DFT results

The Sr_Na defect in monoclinic NaOH (1 in 16) was studied in r²SCAN+D4 (remark: doubtful), where its total magnetic moment per cell equals 0.034 μB and its maximum spin magnetic moment on a single atom equals 0.001 μB.
Within LDA, WMoS3Se (No. 8) (remark: doubtful) is found to have an electron effective mass m* of 0.55 m_0.